Calculated properties

Within r²SCAN+SOC, holes in the valence band of TaInBa4O8 [Cmmm] is found to have a maximum S²σ/τ at 300 K of 17 ×10¹⁰ W/(m K² s), a maximum S²σ/τ at 600 K of 28 ×10¹⁰ W/(m K² s) and a maximum S²σ/τ at 900 K of 32 ×10¹⁰ W/(m K² s). Measurements on TiO (cubic, Fm-3m) find a linear thermal expansion coefficient of 7.6 10⁻⁶/K (293 to 333 K, quenched from 1000 C, vacancy-containing, X-ray powder diffraction). ε-TiO was studied in r²SCAN+U, where its average linear thermal expansion coefficient at 300 K equals 8.9 ppm/°C, its mean CLTE, 300 K to 1000 K equals 10.9 ppm/°C, its direction-averaged linear thermal expansivity at 300 K from a full quasi-harmonic calculation equals 9.3 ppm/°C, its electronic part of the thermal expansion equals 0.1 ppm/°C, its thermodynamic Gruneisen parameter (300 K) equals 1.63 and its (∂P/∂T)_V at 300 K equals 4.8 MPa/K. Within r²SCAN, Co2CrGa [Fm-3m] is found to have a mean onsite force constant of the cobalt atoms of 162 N/m, a mean onsite force constant of the chromium atoms of 174 N/m and a mean onsite force constant of the gallium atoms of 180 N/m. Within r²SCAN, SrBa2TeO6 [Fm-3m] (remark: has imaginary modes; without LO-TO splitting) is found to have a top zone-centre optical mode of 752 cm-1. CaSb2S4 [C2] was studied in r²SCAN+rVV10 and r²SCAN, where its C11 equals 55.3 GPa, its C12 equals 8.7 GPa, its C13 equals 27.8 GPa, its C22 equals 49.0 GPa, its C23 equals 16.2 GPa and its C33 equals 66.1 GPa. Within r²SCAN+rVV10, Cs2O2 [Immm] is found to have a mean vibrational wavenumber of the Cs sublattice of 73 cm-1 and a mean vibrational wavenumber of the O sublattice of 306 cm-1. CmHCl2 [R3m] was studied in r²SCAN+rVV10, where its phonon free energy at 50 K equals 72 meV/atom, its phonon free energy at 100 K equals 68 meV/atom, its phonon free energy at 200 K equals 52 meV/atom, its phonon free energy at 298 K equals 28 meV/atom, its phonon free energy at 600 K equals -82 meV/atom and its phonon free energy at 1000 K equals -281 meV/atom. Within r²SCAN+U, RhCoSr2O6 [C2/m] (T = 300 K) is found to have a phonon frequency at 50% of cumulative κ_lat (grain size 100 nm) of 101 cm-1 and a phonon frequency at 90% of cumulative κ_lat (grain size 100 nm) of 335 cm-1.